Computed values

Formula, Symmetry, System, Method, Remark, Substitution energy E_sub [eV]
Zn2SeTe, P3m1, "I substituting for Te, 1 in 9", SevenNet-l3i5+D3(BJ) (machine-learned potential), -, -0.50
ordered MoS1.75Se0.25, No. 6, "Cr_Mo (site 3 of 4), on 1 of 8 sublattice sites", MACE-MPA-0+D3(BJ) (machine-learned potential), -, 1.38
In2Al2P3As, Pmm2, "Ge substituting for Al (next to 4 P), 1 in 8", vdW-DF-cx, doubtful: it includes the strain energy of another functional's geometry, 2.05
C15 ZrV2, Fd-3m, "Hf substituting for Zr, 1 in 8", PET-OMat-S (machine-learned potential), -, -0.06
TaNbWSi6, P2, "In substituting for Si (next to 1 Nb, 9 Si, 1 Ta and 3 W), 1 in 24", MACE-MPA-0 (machine-learned potential), -, 2.29
Ge3Si5, Pm, "P substituting for Si (site 1 of 5), 1 in 20", MACE-MPA-0 (machine-learned potential), -, -0.10
ordered Ta0.75Nb0.25, No. 225, "Li_Ta (next to 4 Nb and 4 Ta), on 1 of 24 sublattice sites", PET-OMat-S (machine-learned potential), -, 1.39
LiGaS2, I-42d, "As substituting for S, 1 in 16", MACE-MPA-0 (machine-learned potential), -, 2.29
ordered Sn0.75Ge0.25O2, No. 71, "Ga_Sn (site 2 of 2), on 1 of 6 sublattice sites", SevenNet-l3i5+D3(BJ) (machine-learned potential), -, 1.50
BaZn2P2, I4/mmm, "As substituting for P, 1 in 10", r2SCAN, -, 0.03
Rb3As, P63/mmc, "Si substituting for As, 1 in 6", PBE, -, 2.47
AsGa7Sb6, No. 8, "S_Sb (site 3 of 6), on 1 of 18 sublattice sites", r²SCAN+rVV10, doubtful: it includes the strain energy of another functional's geometry, 0.01